Calculated properties

1. amorphous In-Ga-Zn oxide (In:Ga:Zn = 1:1:2), H atom (of a hydroxyl; nearest O at 0.968 and 2.42 Å; its O has Zn at 1.98 Å (which has 4 O), In at 2.24 Å (6 O), In at 2.39 Å (6 O)) at interstitial H (charge -1; as a hydroxyl; nearest metals Zn at 2.4 Å, In at 2.6 Å, In at 2.7 Å, Ga at 2.9 Å and Zn at 2.9 Å): LAK on r2SCAN geometries (remark: such values missed their lab check, which had only other elements; a learned potential made the glass; it may ionize in a larger cell; metals trap two of the electrons, and in HSE06 such forms are almost never as stable as charge +1; includes a lasting rearrangement of the glass) quadrupole coupling C_Q of ²H 0.296 MHz, field-gradient asymmetry η 0.02
2. (0001)-oriented α-Al₂O₃ with a hydroxylated surface (15.3 bridging OH sites/nm²), band of the rock of CH3 bonded to Al (mixed with the bend of OH bonded to two Al; antisymmetric Al-C stretch of CH3 bonded to Al; the 3rd highest in wavenumber of 3 such; 7 modes per cell) at the reacting site after the step O-SiMe3* + Al2Me6 → O-Al2Me5* + SiMe4 (earlier: SiMe3(NMe2) binds at O-H and loses NMe2 as HNMe2), 1.4 nm² surface cell: DFT (PBEsol) (remark: not checked against measurements; the product may have lower forms; less sure, as it couples to atoms that were held; rough, from few k-points) infrared intensity (per cell, summed over both in-plane directions) 650 km/mol
3. surface-hydroxylated m-HfO₂(001) (7.6 OH_br/nm²), N atom (in C4H12HfN2; bonded to 2 C and Hf, and to Hf of the surface) of the adsorbed product of the step O-H* + O-Hf(NMe2)3* → (O)2Hf(NMe2)2* + HNMe2 (earlier: Hf(NMe2)4 binds at O-H and loses NMe2 as HNMe2), adsorbed at an areal density of 0.95/nm²: PBEsol ΔSCF on r2SCAN+rVV10 geometries (remark: not checked against measurements; the product may have lower forms) core-level N 1s binding-energy shift (relative to N bonded to 2 C and Hf in gaseous Hf(NMe2)4) 0.02 eV
4. interphase-boundary diffusion of Hf along coincidence-matched Rh(111)/O-terminated α-quartz SiO₂(0001), 13:4 lattice match, 13.9° rotation, strains of -1.5% and -1.5% in SiO₂: DFT (PBEsol) (remark: the same calculation in r2SCAN missed its lab check; an idealized interface; metastable, as the host can rebuild around the defect) segregation energy from its most stable site in bulk Rh (negative if bound) -2.41 eV
5. NH2 adsorbed on diamond(111), with one H on each top C atom, coverage 1.14 per nm², reacted: NH3 (with H from the surface, unbound): RPBE-D3//r2SCAN+rVV10 (remark: not checked against measurements; other products may be lower) reactive adsorption energy from the gas (negative if exothermic) -0.63 eV
6. β-Si₃N₄(0001) with 6.0 NH₂/nm² and 6.0 NH/nm², band of the free N-H stretch of hydrogen-bonded NH2 bonded to Hf and Si (one mode per cell) at the reacting site before the step N-HfCl2(NH2)* + NH3 → N-HfCl(NH2)2* + HCl (earlier: HfCl4 binds at N-H and loses Cl as HCl, then NH3 replaces the grafted group's Cl with NH2, releasing HCl), 1.5 nm² surface cell: r2SCAN+rVV10 mean length of the stretching bonds 1.020 Å, Cartesian force constant between the bond's two atoms (along the bond) 39.0 eV/Å²
7. Ti2AlC (space group P63/mmc), Zr on Ti's site: DFT (r2SCAN) Bader charge of Zr 1.53 e, magnetic moment of Zr 0 μB, relaxation volume 7.4 Å³, shortest Zr-C distance 2.23 Å
8. interstitial H near the interface of HfO2 on Si(001), 0.6 Å into the amorphous HfO2 from interface 2, the lower (001) face of Si against HfO2, bonded to 1 O at charge +1, bonded to 1 Si at charge -1: TASK (remark: one site in one model; shallow levels aren't counted) stable charge with the Fermi level at the VBM of Si 1 e, stable charge with the Fermi level at the CBM of Si -1 e
9. Si(001)-2x1 with a chemisorbed H layer, band of the Ge-B stretch of BH2 bonded to two Ge (the lower in wavenumber of 2 such; one mode per cell) at the reacting site after the step BH3(g) + H* → BH2* + H2(g) (at a surface Ge atom next to Ge), 2.4 nm² surface cell: r2SCAN+rVV10 (remark: not checked against measurements; the product may have lower forms) infrared intensity (per cell, field normal to the surface) 0.0 km/mol
10. amorphous In-Ga-Zn oxide (In:Ga:Zn = 5:1:6), O atom (bonded to 2 Ga and 1 Zn; to 2 In and 2 Ga without the defect; 1.59 Å from the defect) at interstitial H (charge -1; as a hydroxyl; nearest metals In at 2.6 Å, In at 2.6 Å, In at 2.6 Å, Ga at 2.7 Å and Zn at 2.9 Å): DFT (r2SCAN) (remark: such values missed their lab check; a learned potential made the glass; it may ionize in a larger cell; metals trap two of the electrons, and in HSE06 such forms are almost never as stable as charge +1; includes a lasting rearrangement of the glass) quadrupole coupling C_Q of ¹⁷O -3.30 MHz, field-gradient asymmetry η 0.69
11. bare wurtzite ZnO(10-10), ordered monolayer of the phosphonic acid C11H23O3P (R-PO(OH)2 → RPO3H* + H*, R = undec-10-enyl, H* on a surface anion), 3.98 molecules per nm², 2 per cell: BEEF-vdW on rev-vdW-DF2 geometries (remark: this kind of calculation missed its lab check; such changes were mostly too negative; a proton has passed between the heads, so the equation gives their average form) change in work function on coating (the step in the vacuum level, with no band bending) 0.23 eV
12. perovskite SrZrO₃/BaZrO₃ (111) superlattice, repeating sequence of 1 then 1 cation planes, unstressed cell: DFT (PBEsol) (remark: not checked against measurements) energy relative to 0.5 perovskite SrZrO3 + 0.5 perovskite BaZrO3 51.9 meV per formula unit
13. gaseous Ru(C2H4)(CO), name: carbonyl(ethylene)ruthenium: G0W0@ωB97X-D3(BJ)//ωB97X-D3(BJ) (remark: not checked against measurements; a ground state's spin is unsure) binding energy of occupied level 13 (counted from the highest, with levels of like energy grouped) 23.6 eV, binding energy of occupied level 14 (counted from the highest, with levels of like energy grouped) 33.5 eV
14. amorphous In-Ga mixed oxide with a molar In-to-Ga ratio of 3:1, In atom (bonded to 5 O; 3.41 Å from the defect) at an O vacancy (charge 0; the missing O was bonded to 2 In and 1 Ga; nearest metals In at 1.9 Å, In at 2.1 Å, Ga at 2.1 Å, In at 3.4 Å and In at 3.5 Å): DFT (r2SCAN) (remark: such values missed their lab check, which had only other elements; a learned potential made the glass; it may ionize in a larger cell) quadrupole coupling C_Q of ¹¹⁵In 146 MHz, field-gradient asymmetry η 0.78
15. bare Rh(111) substrate, ordered monolayer of the carboxylic acid C12H22O2 (R-COOH → RCOO* + ½ H2, R = undec-10-enyl), coverage 5.36 molecules nm⁻², 1 per surface cell: BEEF-vdW on rev-vdW-DF2 geometries (remark: this kind of calculation missed its lab check; such changes were mostly too negative) change in work function on coating -1.16 eV
16. the reaction SiHI2* → SiI2* + H* on Si-terminated Mo3Si(110) precovered with 14.8 N per nm², 1.35 nm² cell: harmonic transition-state theory on optB88-vdW//rev-vdW-DF2 (remark: the same calculation in rev-vdW-DF2 missed its lab check on clean surfaces' barriers; the surface itself rearranges; the layer rearranges into a lower form than its reference; the layer has a lower arrangement that the search missed; counts from the reactant's rearranged layer; the top may be too high, as its layer is in a higher form than the reactant's; may include a further rebuilding of the surface) log10 of the forward rate constant in s⁻¹ (200 °C) 6.8, log10 of the forward rate constant in s⁻¹ (300 °C) 7.9, log10 of the forward rate constant in s⁻¹ (400 °C) 8.8
17. the aqueous cleavage of the Si-O bond of Si(OSiH3)F2-OSiH3 (a cluster model of SiO2) by NH2OH (by its O), 3 further explicit waters, etchant at 1 mol/L, associative path: ωB97M-V/SMD//B3LYP-D4 (remark: this method missed its lab check) gas-phase electronic part of the Gibbs energy barrier at 25 °C 46.2 kJ/mol, continuum solvation part of the Gibbs energy barrier at 25 °C -72.4 kJ/mol, zero-point part of the Gibbs energy barrier at 25 °C 6.5 kJ/mol, thermal enthalpy part of the Gibbs energy barrier at 25 °C -9.4 kJ/mol, entropic (-TΔS) part of the Gibbs energy barrier at 25 °C 78.7 kJ/mol
18. a-InGaZnO (In:Ga:Zn = 1:4:1), O atom (bonded to 1 In and 2 Ga; 2.76 Å from the defect) at an O vacancy (charge +2; the missing O was bonded to 1 In, 1 Ga and 1 Zn; nearest metals Ga at 2.4 Å, Zn at 2.6 Å, In at 2.6 Å, Ga at 2.8 Å and Ga at 2.9 Å): DFT (r2SCAN) (remark: not checked against measurements; a learned potential made the glass; without the cell's charged background, about 0.2 eV higher per unit of positive charge; with the core hole its sign may differ) initial-state O 1s binding-energy shift (relative to its element's mean in the defect-free film) 0.06 eV, initial-state O 1s binding-energy shift (relative to the same atom without the defect) 0.25 eV
19. alpha-quartz SiO2 (space group P3221), Hg on Si's site, charge -1, spin 1/2, about C2 symmetry, nucleus: O with 1 Si at 1.58 Å and 1 Hg at 2.20 Å, 2.2 Å from the atom with the most spin, mean of 2 alike: PBEsol on HSE06 geometries (remark: the sign means little, as η is near 1) quadrupole coupling eQVzz/h of ¹⁷O -4.87 MHz
20. clean monoclinic ZrO₂(1̄11) surface, I atom (bonded to 2 Zr of the surface) of reacted TiI4 (split into I3Ti (on O and Zr) and I (on Zr)), adsorbed at an areal density of 0.75/nm²: r2SCAN+rVV10 (remark: other products may be lower) shortest bond length I-Zr (to the surface) 2.97 Å, longest bond length I-Zr (to the surface) 3.36 Å, height above the adsorbate-free surface's top heavy atom 1.4 Å
21. bare Ir(111) substrate, ordered monolayer of the phosphonic acid C6H7O3P (R-PO(OH)2 → RPO3* + H2, R = phenyl), coverage 4.49 molecules nm⁻², 2 per surface cell: optB88-vdW on rev-vdW-DF2 geometries (remark: not checked against measurements; a thicker slab probably binds a little more strongly) reaction energy per molecule (from the uncoated surface and the gas, negative if favourable) -1.45 eV
22. cleavage of SiH₃CH₃* into SiH₂CH₃* and H* on CoSi(100) with Co/Si termination and 1.9 preadsorbed Cp per nm², supercell area of 1.56 nm²: harmonic transition-state theory on RPBE//rev-vdW-DF2 log10 of the backward rate constant in s⁻¹ (300 °C, per site at unit coverages) 10.1, log10 of the reaction probability per collision from the gas (300 °C, if the layer doesn't block it) -0.6
23. tetragonal Nb₄N₃ (space group I4/mmm, tetragonal), Ir diffusion by exchange with a vacancy, Nb-substitutional, in a pair with V_Nb, rich limits at Δμ_i = 0 or zero vacancy formation energy, whichever is reached first, without other compounds: DFT (r2SCAN) (remark: this method missed its lab check; diffusion in real samples may be far faster) activation energy of diffusion with equilibrium vacancies (Nb-rich) 4.72 eV, activation energy of diffusion with equilibrium vacancies (N-rich) 3.09 eV
24. AlN, v_Al–Zn_Al, charge -1, spin 3/2, about Cs symmetry, nucleus: Al with 4 N at 1.84 to 1.89 Å, 1.84 Å from the atom with the most spin, mean of 2 alike: PBEsol on HSE06 geometries (remark: the isotropic part lacks core polarization) isotropic ²⁷Al hyperfine coupling a -7.70 MHz, axial ²⁷Al hyperfine coupling b (A∥ = a + 2b) 0.51 MHz